GePbS4SeSn4Te [Cm] was studied in hybrid DFT (HSE06) (remark: doubtful: it includes the strain energy of another functional's geometry), where its energy of mixing from Pb2Sn4S4TeSe and Ge2Sn4S4TeSe in the Cm structure equals -9.675 meV/atom.